First-principles data

HSE06 gives AgAl₃As₂Te₂ (Pm) a theoretical minimum direct energy gap of 1.26 eV and a theoretical band-gap energy (incl. SOC) of 1.18 eV.
r2SCAN predicts that AlWO4 (C2/m) has a theoretical minimum direct energy gap of 1.45 eV.
HSE06 gives Ga₂SiSe (I4̄2d) a theoretical minimum direct energy gap of 1.92 eV and a theoretical band-gap energy (incl. SOC) of 1.69 eV.
HSE06 gives SmTiO₃ (Pnma) (remark: 4f levels left out) a theoretical minimum direct energy gap of 2.00 eV.
HSE06 gives clinohedrite (CaZnSiO₄·H₂O) a theoretical minimum direct energy gap of 5.60 eV.
HSE06 predicts that TbBi₂O₄Br (P4/mmm) (remark: 4f levels left out) has a theoretical minimum direct energy gap of 2.82 eV and a theoretical band-gap energy (incl. SOC) of 2.06 eV.
HSE06+D3 gives Bi(TeO₃)I (P2₁/c) a theoretical minimum direct energy gap of 3.46 eV, a theoretical band-gap energy (incl. SOC) of 2.91 eV, a density of 7.06 g/cm³ and an E_compound − E_competing phases of 10 meV/atom.
HSE06 gives K₂BaSnTe₄ (I4̄2m) a theoretical minimum direct energy gap of 1.57 eV.
HSE06 predicts that Ag2MgSnTe4 (I-42m) has a theoretical minimum direct energy gap of 0.84 eV and a theoretical band-gap energy (incl. SOC) of 0.61 eV.
HSE06 gives BT4 (Pmmn) a theoretical minimum direct energy gap of 4.71 eV and a theoretical band-gap energy (incl. SOC) of 4.45 eV. In the lab, it shows a band gap of 3.7 eV.
r²SCAN+rVV10 predicts that Tl3AgTe2 (P21/c) has a theoretical minimum direct energy gap of 0.96 eV.
HSE06 gives K₂GeTe₄ (P2₁/c) a theoretical minimum direct energy gap of 1.84 eV and a theoretical band-gap energy (incl. SOC) of 1.65 eV.
HSE06 gives AlSbO4 (Cmmm) a theoretical minimum direct energy gap of 3.83 eV and a theoretical band-gap energy (incl. SOC) of 3.84 eV.
HSE06 predicts that Rb₂MoAs₂O₉ (P1̄) has a theoretical minimum direct energy gap of 4.27 eV.
HSE06 predicts that KSmP₂S₆ (P2₁) (remark: 4f levels left out) has a theoretical minimum direct energy gap of 3.57 eV and a theoretical band-gap energy (incl. SOC) of 3.49 eV.
r²SCAN+rVV10 gives MgBe₂As₂ (P3̄m1) a theoretical minimum direct energy gap of 2.89 eV.